DFT results

interstitial O near the interface in model 2 of a-SiO2 on a-InGaZnO4 (host: amorphous InGaZnO4, depth from interface 2: 1.1 Å, coordination at charge +2: 2 In + 1 Zn, at charge -2: 2 In + 1 Zn) was studied in HSE06 (remark: one site in one model), where its net spin magnetic moment in charge state -1 equals 1 μB, its d_min of the O atom (bond to Zn, q = -1) equals 1.967 Å, its IAO atomic charge of O for the defect in charge state -1 equals -0.71 e and its peak single-atom spin from Hirshfeld population analysis, on O, in the -1 charge state equals 0.58 μB. Within HSE06, an interstitial C atom close to the interface between SiO2 and 4H-SiC(11-20) (6.4 Å into the 4H-SiC from interface 1, bonded to 1 C + 2 Si at charge +2, bonded to 1 C + 3 Si at charge -2) (remark: one site in one model) is found to have a net spin magnetic moment in charge state -2 of 0.00 μB, a nearest-neighbor distance of the C atom, to C, charge state -2 of 1.466 Å and an IAO atomic charge of C for the defect in charge state -2 of -0.98 e. Within HSE06, a Si dangling bond (backed by three Si, a centre of the Pb family) near the interface of SiO2 on (111)-oriented Si (structure model 2) (1.6 Å from interface 1 on the Si side) (remark: one site in one model) is found to have a net spin magnetic moment in charge state -1 of 0.00 μB, a nearest-neighbor distance of the Si atom, to Si, charge state -1 of 2.368 Å and an IAO atomic charge of Si for the defect in charge state -1 of -0.26 e. Within rev-vdW-DF2 on r2SCAN+rVV10 geometries, one H2S molecule on free-standing graphene with a six-atom hole (one ring) whose 6 rim atoms are replaced by N (at the transition state for passing through) (remark: the molecule can also react with the sheet) is found to have a total magnetic moment of 0.87 μB. Within HSE06, substitutional Al on an Zn site with added H near the amorphous Al2O3/amorphous InGaZn4O7 interface (0.1 Å from interface 1 on the amorphous InGaZn4O7 side) (remark: one site in one model; the passivant doesn't stay bonded at the defect) is found to have a net spin magnetic moment in charge state +1 of 1 μB and a peak single-atom spin from Hirshfeld population analysis, on H, in the +1 charge state of 0.43 μB. free-standing 1T-HfS2 monolayer with Ni at the Hf site was studied in HSE06 (remark: the spin is unsure; such sites, shapes and spins missed their lab check), where its spin magnetic moment per supercell, charge state 0 equals 2 μB. bismuth adatom on a free-standing trigonal-prismatic (2H) MoTe2 monolayer was studied in HSE06 (remark: such sites, shapes and spins missed their lab check), where its spin magnetic moment per supercell, charge state +1 equals 2 μB, its Bi–Te bond length to the nearest neighbor (q = +1) equals 2.87 Å, its vertical distance of Bi above the outermost atomic plane, charge +1 equals 2.71 Å, its atomic charge of Bi by Bader partitioning, total charge +1 equals 0.41 e, its spin magnetic moment per supercell, charge state 0 equals 3 μB and its spin magnetic moment per supercell, charge state -1 equals 0.0 μB. Within HSE06, an adsorbed H adatom on a free-standing single puckered layer of GeS (remark: such sites, shapes and spins missed their lab check) is found to have a spin magnetic moment per supercell, charge state +1 of 0.0 μB, a H–Ge bond length to the nearest neighbor (q = +1) of 1.52 Å, a vertical distance of H above the outermost atomic plane, charge +1 of 0.84 Å, an atomic charge of H by Bader partitioning, total charge +1 of -0.26 e, a spin magnetic moment per supercell, charge state 0 of 1 μB and a H–Ge bond length to the nearest neighbor (q = 0) of 1.54 Å. Within HSE06, free-standing 1T-ZrSe2 monolayer with Ta at the Zr site (remark: such sites, shapes and spins missed their lab check) is found to have a spin magnetic moment per supercell, charge state +1 of 0.0 μB, a Ta–Se bond length to the nearest neighbor (q = +1) of 2.56 Å, an atomic charge of Ta by Bader partitioning, total charge +1 of 2.05 e, a spin magnetic moment per supercell, charge state 0 of 1 μB, a Ta–Se bond length to the nearest neighbor (q = 0) of 2.61 Å and an atomic charge of Ta by Bader partitioning, total charge 0 of 1.92 e. oxygen vacancy near the a-Al2O3/a-InGa3Zn2O8 interface (layer: amorphous InGa3Zn2O8, distance from interface 2: 2.8 Å, bonded atoms: 3 Ga + 1 Zn) was studied in HSE06 (remark: one site in one model), where its net spin magnetic moment in charge state +2 equals 0.00 μB and its shortest Zn-Ga distance across the vacancy in charge state +2 equals 3.73 Å. Within HSE06, Bi_W in free-standing monolayer 2H-WS2 (remark: such sites, shapes and spins missed their lab check) is found to have a spin magnetic moment per supercell, charge state -1 of 0.0 μB, a Bi–S bond length to the nearest neighbor (q = -1) of 2.64 Å, an atomic charge of Bi by Bader partitioning, total charge -1 of 1.34 e, a spin magnetic moment per supercell, charge state -2 of 1 μB, a Bi–S bond length to the nearest neighbor (q = -2) of 2.66 Å and an atomic charge of Bi by Bader partitioning, total charge -2 of 1.34 e. Within HSE06, interstitial H near the Si0.5Ge0.5/Si(001) interface, with the Si0.5Ge0.5 pseudomorphic (7.4 Å from interface 1 toward the Si0.5Ge0.5 bulk, bonded to 1 Ge and 1 Si when q = +1, to 1 Si when q = -1) (remark: one site in one model) is found to have a net spin magnetic moment in charge state +1 of 0.00 μB, a d_min of the H atom (bond to Si, q = +1) of 1.571 Å and an IAO atomic charge of H for the defect in charge state +1 of -0.10 e. Within HSE06, oxygen vacancy near the a-HfO2/a-InGaZn4O7 interface (layer: amorphous InGaZn4O7, distance from interface 1: 4.0 Å, bonded atoms: 1 In + 3 Zn) (remark: one site in one model) is found to have a net spin magnetic moment in charge state 0 of 0.00 μB and a shortest Zn-In distance across the vacancy in charge state 0 of 2.65 Å. Within HSE06-D3(BJ) on r2SCAN+rVV10 geometries, one Ne atom on free-standing monolayer 1H-MoS2 with O in place of one S of the upper face (at the transition state for passing through) (remark: bonds of the sheet break open; new bonds form within the sheet) is found to have a total magnetic moment of 2 μB and a calculated occupied–unoccupied gap at the Brillouin-zone centre (81-atom periodic sheet) of 0.96 eV. Cl_S point defect in unsupported puckered 2D SnS was studied in HSE06 (remark: such sites, shapes and spins missed their lab check), where its spin magnetic moment per supercell, charge state -1 equals 0.0 μB, its Cl–Sn bond length to the nearest neighbor (q = -1) equals 2.58 Å, its atomic charge of Cl by Bader partitioning, total charge -1 equals -0.70 e, its spin magnetic moment per supercell, charge state -2 equals 1 μB, its Cl–Sn bond length to the nearest neighbor (q = -2) equals 2.52 Å and its atomic charge of Cl by Bader partitioning, total charge -2 equals -0.70 e. V_O + F near the interface of a-Al2O3 on a-InGaZnO4 (6.4 Å from interface 1 on the amorphous InGaZnO4 side) was studied in HSE06 (remark: one site in one model), where its net spin magnetic moment in charge state +1 equals 0.00 μB, its d_min of the F atom (bond to Zn, q = +1) equals 2.023 Å and its IAO atomic charge of F for the defect in charge state +1 equals -0.61 e. interstitial H near the interface of SiO2 on Si0.5Ge0.5(001) strained to Si (1.8 Å into the amorphous SiO2 from interface 1, bonded to 1 Si at charge +1, bonded to 1 Si at charge -1) was studied in HSE06 (remark: one site in one model), where its net spin magnetic moment in charge state -1 equals 0.00 μB, its d_min of the H atom (bond to Si, q = -1) equals 1.46 Å and its IAO atomic charge of H for the defect in charge state -1 equals -0.21 e. an O vacancy near the interface of amorphous HfO2 on amorphous InGa3Zn2O8 (5.0 Å into the amorphous InGa3Zn2O8 from interface 1, at a site bonded to 2 Ga + 1 Zn) was studied in HSE06 (remark: one site in one model), where its net spin magnetic moment in charge state +2 equals 0.00 μB and its shortest Ga-Zn distance across the vacancy in charge state +2 equals 4.28 Å. Within HSE06, an H interstitial near the interface of pseudomorphic Al0.25Ga0.75N with GaN(0001) (2.7 Å from interface 1 on the GaN side, Ga-polar GaN(0001)/Al0.25Ga0.75N, bound to 1 N in the +1 charge state and 3 Ga in the -1 state) (remark: one site in one model) is found to have a net spin magnetic moment in charge state -1 of 0.00 μB, a d_min of the H atom (bond to Ga, q = -1) of 1.833 Å and an IAO atomic charge of H for the defect in charge state -1 of -0.25 e. Within r²SCAN, an extra Cu atom in amorphous SiOₓ with x = 1.75 (charge 0, mean over cells) (remark: the glass is a bond-switching model) is found to have a net spin moment at the start of migration of 1 μB, a shortest interatomic distance to Cu in the initial state of migration of 2.12 Å and a network deformation energy of the glass in the initial configuration of the diffusion hop of 0.41 eV. Within HSE06, a near-interface H_i at the Al0.25Ga0.75N(0001)/Al2O3 interface (depth 2.4 Å in amorphous Al2O3 from interface 1 (Ga-polar (0001) Al0.25Ga0.75N/a-Al2O3), q = +1: bonded to 1 O, q = -1: bonded to 3 Al) (remark: one site in one model) is found to have a net spin magnetic moment in charge state -1 of 0.00 μB, a d_min of the H atom (bond to Al, q = -1) of 1.7 Å and an IAO atomic charge of H for the defect in charge state -1 of -0.26 e. Within HSE06, As on Ga's site near the interface of Al2O3 on As-terminated In0.5Ga0.5As(001) (2.2 Å into the In0.5Ga0.5As from interface 2, the lower As-terminated (001) face of In0.5Ga0.5As against Al2O3, at a site bonded to 4 As) (remark: one site in one model) is found to have a net spin magnetic moment in charge state +2 of 0.00 μB, a nearest-neighbor distance of the As atom, to As, charge state +2 of 2.406 Å and an IAO atomic charge of As for the defect in charge state +2 of 0.35 e. Within HSE06, Cl on S's site in free-standing monolayer MoSSe (Janus 2H) (remark: such sites, shapes and spins missed their lab check) is found to have a spin magnetic moment per supercell, charge state -1 of 2 μB, a Cl–Mo bond length to the nearest neighbor (q = -1) of 2.55 Å and an atomic charge of Cl by Bader partitioning, total charge -1 of -0.57 e. a Si dangling bond (backed by three N) with added S near the interface of SiO2 on Si3N4 (2.0 Å from interface 1 on the amorphous Si3N4 side) was studied in HSE06 (remark: one site in one model), where its net spin magnetic moment in charge state 0 equals 1 μB, its d_min of the S atom (bond to Si, q = 0) equals 2.097 Å, its IAO atomic charge of S for the defect in charge state 0 equals -0.26 e and its peak single-atom spin from Hirshfeld population analysis, on S, in the 0 charge state equals 0.71 μB. Within HSE06, H_Se in free-standing monolayer 2H-WSe2 (remark: such sites, shapes and spins missed their lab check) is found to have a spin magnetic moment per supercell, charge state +1 of 0.0 μB, a H–W bond length to the nearest neighbor (q = +1) of 2.04 Å, an atomic charge of H by Bader partitioning, total charge +1 of -0.45 e, a spin magnetic moment per supercell, charge state 0 of 1 μB, a H–W bond length to the nearest neighbor (q = 0) of 1.90 Å and an atomic charge of H by Bader partitioning, total charge 0 of -0.42 e. Within HSE06, oxygen vacancy near the a-Al2O3/a-SiO2 interface (site in the amorphous Al2O3 film, 5.2 Å off interface 1, CN = 4 (Al)) (remark: one site in one model) is found to have a net spin magnetic moment in charge state +1 of 1 μB, a d(Al–Al), shortest across the vacancy in the +1 charge state of 2.92 Å and a peak single-atom spin from Hirshfeld population analysis, on Al, in the +1 charge state of 0.28 μB. interstitial Se inside the layer in free-standing monolayer 1T-PtSe2 was studied in HSE06 (remark: the same atoms are lower as another defect; the spin is unsure; such sites, shapes and spins missed their lab check), where its spin magnetic moment per supercell, charge state 0 equals 0.0 μB. an N vacancy near the interface of Si3N4 on Si(001) (0.3 Å into the amorphous Si3N4 from interface 1, at a site bonded to 3 Si) was studied in HSE06 (remark: one site in one model), where its net spin magnetic moment in charge state +1 equals 0.00 μB and its d(Si–Si), shortest across the vacancy in the +1 charge state equals 3.06 Å. V_In + H near the interface of a-HfO2 on a-In3GaZn2O8 (3.2 Å from interface 1 on the amorphous In3GaZn2O8 side) was studied in HSE06 (remark: one site in one model), where its net spin magnetic moment in charge state 0 equals 0.00 μB, its d_min of the H atom (bond to O, q = 0) equals 0.975 Å and its IAO atomic charge of H for the defect in charge state 0 equals 0.39 e. Within HSE06, V_N near the SiO2/GaN(1-100) interface (1.8 Å into the GaN from interface 2, site bonded to 4 Ga) (remark: one site in one model) is found to have a net spin magnetic moment in charge state +3 of 0.00 μB and a d(Ga–Ga), shortest across the vacancy in the +3 charge state of 3.54 Å. Within HSE06, an adatom of S on free-standing monolayer 2H-MoS2 (remark: such sites, shapes and spins missed their lab check) is found to have a spin magnetic moment per supercell, charge state +1 of 1 μB and a spin magnetic moment per supercell, charge state 0 of 0.0 μB. Within HSE06, an O vacancy with 2 La occupying the place of 2 neighboring Hf in the interfacial region of amorphous HfO2 on amorphous In2O3 (1.0 Å from interface 1 on the amorphous HfO2 side) (remark: one site in one model) is found to have a net spin magnetic moment in charge state +1 of 1 μB and a peak single-atom spin from Hirshfeld population analysis, on O, in the +1 charge state of 0.60 μB.